First-principles data

compound, case, method, remark, result
Si(001)-(2×1) with all other surface sites capped by H, "reaction PH3(g) → PH2* + H* (dissociative adsorption) at the two atoms of one dimer (bare Ge and bare Ge), 2.36 nm² surface cell", transition-state theory on ωB97M-V//r²SCAN+rVV10, r2SCAN+rVV10 missed its lab check on barriers, "log10 of the surface reaction rate constant in s⁻¹, starting from the adsorbed state, at 800 °C 7.7; log10 of the surface reaction rate constant in s⁻¹, starting from the adsorbed state, at 1000 °C 8.4"
"H-passivated Si(111), one H per top Si", "reaction Si-H* + MoO2Cl2 → Si-MoO2Cl* + HCl (ligand exchange on a hydrogen-ended surface), 1.15 nm² surface cell", transition-state theory on HSE06-D3(BJ)//r²SCAN+rVV10 with a ωB97M-V cluster correction, not checked against measurements, "log10 of the surface reaction rate constant in s⁻¹, starting from the adsorbed state, at 300 °C -0.9; log10 of the surface reaction rate constant in s⁻¹, starting from the adsorbed state, at 400 °C 1.1"